DFT results

r²SCAN predicts that Al4Cu2NbW2 in C2/m (remark: doubtful: the cell and its end members may not have kept one structure) has an E_mix (ref. W3Cu2Al4 and Nb3Cu2Al4, both C2/m) of 13.12 meV per atom.